1. ordered Hf0.5Zr0.5O2 (I41/a): SevenNet-0 (machine-learned potential) structural energy difference relative to the Pc form 26.20 meV per atom